Simulation summary

Experiment gives unstrained SiC (cubic, F-43m) a smallest direct gap of 6.0 eV (300 K). When 4H-SiC (-0.5% isotropic strain within the (10-10) plane) is calculated with HSE03, the calculated smallest direct gap is 4.158 eV.
When ZrTiNiSi3 in Amm2 is calculated with r2SCAN-L, the electronic density of states near the Fermi level (within about 0.2 eV) is 0.768 states/eV per atom.
When Ru2Ag in P-6m2 is calculated with DFT (LDA), the calculated energy band gap is 0.00 eV.
We ran r2SCAN+SOC on TiIrGe in P-6m2 (-0.75% uniaxial strain along [0001]) and found that its mean atomic volume is 14.9 Å3/atom.
When CaMg2Cu2 in I4/mmm is calculated with optB88-vdW (remark: without LO-TO splitting), the highest phonon wavenumber at q = 0 (without LO–TO splitting) is 315 cm⁻¹.
We ran PBEsol+DMFT on Hf2Mo in Cmcm (+2% uniaxial strain along [010], other dimensions held) and found that its calculated energy band gap is 0.00 eV.
When CdAlSiN3 in P21 (+3% isotropic strain within the (100) plane) is calculated with DFT-HSE06, the a-axis length is 5.527 Å, the unit-cell parameter b is 5.201 Å, the c-axis lattice parameter is 5.526 Å, the mass density is 4.934 g/cc, the mean nearest-neighbour (NN) spacing is 1.861 Å and the min. Al–1NN distance is 1.885 Å.
When ZrNbP in I4/mmm is calculated with DFT-HSE06, the calculated energy band gap is 0.00 eV.
We ran SevenNet-l3i5 (machine-learned potential) on Cu4Pt in C2/m and found that its C44 is 65.50 GPa, its polycrystalline Poisson's ratio ν (Hill average) is 0.385, its isotropic aggregate VP is 4.332 km s⁻¹, its transverse sound velocity vt of the polycrystalline aggregate is 1.871 km s⁻¹ and its Debye temperature ΘD from the average sound velocity is 270.6 K.
We ran DFT-HSE06 on Ti5Ga in Cmmm (+3% uniaxial strain along [001], other dimensions held) and found that its electronic density of states near the Fermi level (within about 0.2 eV) is 0.930 states/eV per atom.
When Ba5In in P4/mmm (-1.2% biaxial strain in the (100) plane) is calculated with MACE-MPA-0 (machine-learned potential), the E_strained − E_unstrained is 1.148 meV atom⁻¹ and the average in-plane normal stress (+ tensile, − compressive) is -0.280 GPa.
We ran DFT-r2SCAN on 3R-AgAlO2 (-0.5% isotropic strain within the (0001) plane) and found that its E_strained − E_unstrained is 0.785 meV atom⁻¹ and its average in-plane normal stress (+ tensile, − compressive) is -2.014 GPa.
When BaMg3O4 in Cmmm is calculated with DFT-r2SCAN, the heat of formation is -2.55 eV/atom.
When Hf3ZrO8 in P-43m is calculated with DFT-PBEsol (remark: doubtful), the hole effective mass (harmonic mean over directions) is 1.136 m_e.
When Pd2In3 in P-3m1 is calculated with MACE-MPA-0 (machine-learned potential), the mean atomic volume is 20.6 Å3/atom.
We ran optB88-vdW on B20 PdAl (-1% isotropic strain within the (001) plane) and found that its electronic density of states near the Fermi level (within about 0.2 eV) is 0.270 states/eV per atom, its E_strained − E_unstrained is 2.293 meV atom⁻¹ and its average in-plane normal stress (+ tensile, − compressive) is -2.563 GPa.
When LaSi2Al2 in I4/mmm is calculated with DFT-r2SCAN, the room-temperature resistivity is 31.6 μΩ-cm.
We ran vdW-DF2 on In3Al2P4Sb in R3m and found that its heat of formation is -0.34 eV/atom.
When TiPtSi in Pnma is calculated with DFT-PBEsol (remark: without LO-TO splitting), the highest phonon wavenumber at q = 0 (without LO–TO splitting) is 452 cm⁻¹.
When Cs2Ni3Se4 in Fmmm is calculated with BEEF-vdW, the mean atomic volume is 28.7 Å3/atom.
We ran optPBE-vdW on SrCaRh4Sn4 in Cmmm and found that its heat of formation is -0.58 eV/atom.
When PtPd in Pmmn is calculated with PET-OMAD-S (machine-learned potential), the G_VRH is 47.70 GPa, the polycrystalline Young's modulus (Hill) is 134.1 GPa, the polycrystalline Poisson's ratio ν (Hill average) is 0.406, the isotropic aggregate VP is 4.202 km s⁻¹, the transverse sound velocity vt of the polycrystalline aggregate is 1.675 km s⁻¹ and the Debye temperature ΘD from the average sound velocity is 230.5 K.
When YCrF6 in Fm-3m is calculated with DFT (LDA), the total magnetic moment per atom is 0.38 μB/atom.
When BaMnSn in P4/nmm is calculated with r2SCAN+rVV10, the a-axis length is 4.795 Å, the c-axis lattice parameter is 7.980 Å, the mass density is 5.629 g/cc and the mean nearest-neighbour (NN) spacing is 3.086 Å.